DFT results

With r2SCAN+rVV10 with HSE06 band edges, we obtain for Cu on Sb's site in příbramite (CuSbSe2) [Pnma] (remark: further charges may be stable) a no. of unpaired electrons for defect charge -1 of 1, a no. of unpaired electrons for defect charge -2 of 0.00 and a no. of unpaired electrons for defect charge -4 of 0.00.

With r2SCAN+rVV10, we obtain for a rock-salt HgTe(110) slab (HgTe termination above HgTe) a γ$_{surf}$ of 0.6 J m⁻².